{"formula": "α-quartz SiO2", "sg": "P3221", "case": "C on Si's site next to Mg on Si's site, charge -2, C1 symmetry, local vibrational mode: the highest of 4, mainly a stretch of O-C", "xc": "r2SCAN", "remark": "its lab check passed, but had no case like this", "harmonic wavenumber [cm-1]": 1393, "harmonic wavenumber (¹³C in place of ¹²C at the defect's C) [cm-1]": 1364, "harmonic wavenumber (¹⁸O in place of ¹⁶O at an O 1.27 Å from the defect's C) [cm-1]": 1365}
{"formula": "4H-silicon carbide", "sg": "P63mc, No. 186", "case": "pair made of C on the Si site and a native C interstitial (C_{Si}–C_{i}), 4H polytype, charge +2, Cs symmetry, local vibrational mode: the highest of 5, shared by the defect's C and C", "xc": "r2SCAN", "harmonic wavenumber [cm-1]": 1427, "harmonic wavenumber (¹³C in place of ¹²C at both of the defect's C) [cm-1]": 1372}
{"formula": "H-passivated Si(110) surface with one H bonded to each top-layer Si", "case": "band of the Si-H stretch of SiH bonded to three Si (4 modes per cell) at the reacting site after the step Si-H* + MoO2Cl2 → Si-MoO2Cl* + HCl, simulation cell of 1.3 nm²", "xc": "PBEsol", "remark": "the product may have lower forms", "harmonic wavenumber (intensity-weighted mean) [cm-1]": 2099}
{"formula": "hydroxylated m-HfO2(-111) with 2.3 terminal and 2.3 bridging OH groups per nm²", "case": "band of the antisymmetric Mo-C stretch of C bonded to Mo and O (mixed with the skeletal bend at Mo bonded to five C and O; skeletal bend at C bonded to Mo and O; the lower in wavenumber of 2 such; one mode per cell) at the reacting site after the step Mo(CO)6 → Mo(CO)5* + CO, simulation cell of 1.3 nm²", "xc": "r²SCAN+rVV10", "remark": "such values missed their lab check in r2SCAN+rVV10; the product may have lower forms", "harmonic wavenumber [cm-1]": 360, "harmonic wavenumber with D in place of H [cm-1]": 359}
{"formula": "β-Si3N4(0001) with 6.0 NH2/nm² and 6.0 NH/nm²", "case": "band of the antisymmetric N-H stretch of weakly hydrogen-bonded NH2 bonded to Si (5 modes per cell) at the reacting site before the step N-H* + Hf(NEtMe)4 → N-Hf(NEtMe)3* + HNEtMe, simulation cell of 1.5 nm²", "xc": "r²SCAN+rVV10", "remark": "such values missed their lab check in r2SCAN+rVV10", "harmonic wavenumber (intensity-weighted mean) [cm-1]": 3600, "harmonic wavenumber with D in place of H [cm-1]": 2654}
{"formula": "theta-aluminum oxide", "case": "pair made of an O vacancy and the H interstitial (V_{O}–H_{i}), charge -1, at a 3-fold site of O, Cs symmetry, local vibrational mode: the highest of 3, an asymmetric Al-H-Al stretch", "xc": "r2SCAN", "harmonic wavenumber [cm-1]": 2150, "harmonic wavenumber (D in place of the defect's H) [cm-1]": 1537}
{"formula": "AlN(10-10) passivated with one NH2 group on every outermost Al and one H atom on every outermost N", "case": "band of the C-H stretch of CH2 bonded to C and N (the highest in wavenumber of 3 such; one mode per cell) at the reacting site after the step N-H* + Hf(NEtMe)4 → N-Hf(NEtMe)3* + HNEtMe, simulation cell of 0.9 nm²", "xc": "r²SCAN+rVV10", "remark": "noisy force constants; the product may have lower forms", "harmonic wavenumber [cm-1]": 3014, "anharmonic wavenumber (Morse estimate) [cm-1]": 2877, "harmonic wavenumber with D in place of H [cm-1]": 2225}